Simulation summary

Sn4P3 (R-3m) was studied in r²SCAN, with a core hole, where its mean Sn 3d5/2 binding energy with a core hole equals 485.27 eV and its range of the Sn 3d5/2 binding energies over the sites equals 0.11 eV.